{"formula": "Al1 Co1 Ni1", "sg": "I4mm, No. 107", "xc": "DFT (LDA)", "magnetic moment per atom [Bohr magnetons per atom]": 0.21}
{"formula": "Ba1 F6 Na1 V1", "sg": "P312, No. 149", "case": "(0001) plane strained biaxially by -0.5%", "xc": "DFT (LDA)", "magnetic moment per atom [Bohr magnetons per atom]": 0.22}